DFT results

cubic KNa in Pm-3m
functional: r2SCAN
remark: doubtful
enthalpy of mixing ΔH<sub>mix</sub> with respect to pure Im-3m potassium and Im-3m sodium: 19.75 meV/atom